Pt2CoAl4 (#123) by MS1 → computed band gap 0.00 eV
Mg4HfSiO8 (#156) by HSE06 hybrid DFT → energy of formation -2.92 eV/atom
Ca2HfO4 (#139) by HSE06 hybrid DFT → mean electron mass 0.43 m_e
K2PdF3Cl (Amm2) by r2SCAN meta-GGA (remark: doubtful) → mean electron mass 1.69 m_e
ZnPb3Se2Te2 (#65) by DFT (PBEsol) → computed band gap 0.00 eV
CsInZnF6 (#149) by DFT (PBEsol) → elastic constant C33 33.55 GPa, elastic constant C44 11.77 GPa, Poisson's ratio (Hill average) 0.327, longitudinal speed of sound in a polycrystal 3.428 km/s, transverse speed of sound in a polycrystal 1.736 km/s, elastic Debye temperature 217.3 K
LiO4Cl (#137) by DFT (PBEsol) → mean electron mass 0.72 m_e
BaRu2SiP (I4mm) by PET-OMAD-S (machine-learned potential) → lowest optical phonon at the zone centre (negative if imaginary) 95.95 cm⁻¹
Ba2MnP2O8 (#12), under biaxial strain of -1.6% in the (001) plane by HISS → mean electron mass 0.83 m_e
Y2ZnHfO6 (#12) by HSE06+BSE → binding energy of the lowest direct exciton 0.506 eV, energy of the lowest bright exciton 5.199 eV, refractive index at 589 nm with excitons 2.062
C3H12InN (#160), external pressure of 3 GPa by HSE06+D3 (remark: doubtful) → mean electron mass 1.90 m_e
Ti6C (#162) by HSE06 hybrid DFT → density of states within about 0.2 eV of the Fermi level 0.305 states/eV per atom, shear modulus (Hill average) 95.20 GPa, Young's modulus (Hill average) 233.9 GPa, elastic constant C11 272.6 GPa, elastic constant C12 82.81 GPa, elastic constant C13 70.33 GPa
C10H12P2O4 (#2), external pressure of 2 GPa by DFT-LDA → computed band gap 3.39 eV
HfTaNb4B8 (C2/m), +0.75% biaxial strain in the (001) plane by r2SCAN meta-GGA → volume 10.7 Å³/atom
Ti3In2 (#166) by PET-OMat-S (machine-learned potential) → volume 19.1 Å³/atom
PtHg8 (#139) by DFT (PBEsol) (remark: without LO-TO splitting) → top optical phonon 92 cm-1